r²SCAN+rVV10 gives AlS2Tl (space group Pnma, orthorhombic) an E_f of -1.0 eV atom⁻¹.

r²SCAN+D4 gives kyawthuite (BiO4Sb) an E_f of -1.6 eV atom⁻¹.

DFT-r2SCAN predicts that F4La3O4Y (space group P-43m, cubic) has an E_f of -4.1 eV atom⁻¹.

r²SCAN+rVV10 predicts that AlF3 (space group P6/mmm, hexagonal) has an E_f of -3.9 eV atom⁻¹. As measured, AlF3 (R-3c) has a formation enthalpy of -1497 kJ/mol (single crystal, 298 K).

DFT-r2SCAN gives Ba2CeO5Rb2 (space group C2, monoclinic) an E_f of -2.6 eV atom⁻¹.

r²SCAN+rVV10 predicts that Li2MgSe2 (space group P-3m1, trigonal) has an E_f of -1.4 eV atom⁻¹.

DFT-r2SCAN gives BiO2SSc (space group P3m1, trigonal) an E_f of -2.1 eV atom⁻¹.

r²SCAN+rVV10 gives Ca2VN3 (space group C2/c) an E_f of -1.5 eV atom⁻¹.

r²SCAN+rVV10 gives AgI6Rb2Rh (space group Fm-3m, cubic) an E_f of -0.8 eV atom⁻¹.

DFT-r2SCAN gives β-CK2O3 an E_f of -1.9 eV atom⁻¹. In the lab, CK2O3 (P21/c) shows a formation enthalpy of -1150.2 kJ/mol (powder, 298.15 K, solution calorimetry).

DFT-r2SCAN gives La2S4Y (space group I-42d, tetragonal) an E_f of -2.4 eV atom⁻¹.

DFT-r2SCAN gives ReTcZr (space group Imma, orthorhombic) an E_f of -0.4 eV atom⁻¹.

DFT-r2SCAN gives CuNaSe3Zr (space group Pnma, orthorhombic) an E_f of -1.3 eV atom⁻¹.

DFT-r2SCAN predicts that H6NaPt2 (space group P4/mmm, tetragonal) has an E_f of -0.2 eV atom⁻¹.

r²SCAN+D4 gives FNO (space group P212121, orthorhombic) an E_f of -0.5 eV atom⁻¹.

DFT-r2SCAN predicts that CsHNb2O5 (space group P41, tetragonal) has an E_f of -2.4 eV atom⁻¹.

DFT-r2SCAN gives In2SbTe (space group R-3m, rhombohedral) an E_f of -0.2 eV atom⁻¹.

DFT-r2SCAN gives ZrTcCoZn (space group F-43m) an E_f of 0.0 eV atom⁻¹.

DFT-r2SCAN predicts that CuHSrZn (space group P4/nmm, tetragonal) has an E_f of -0.3 eV atom⁻¹.

DFT-r2SCAN gives Cs2ThSe3 (space group Cmcm) an E_f of -1.8 eV atom⁻¹.

rev-vdW-DF2 predicts that AlBr4Cl4I (space group P1, triclinic) has an E_f of -0.7 eV atom⁻¹.

r²SCAN+rVV10 predicts that Ca3InN (space group Pm-3m) has an E_f of -0.8 eV atom⁻¹.

DFT-r2SCAN gives GaReRuTi (space group F-43m, cubic) an E_f of -0.3 eV atom⁻¹.

DFT-r2SCAN gives CsO3Pa (space group Pm-3m, cubic) an E_f of -3.3 eV atom⁻¹.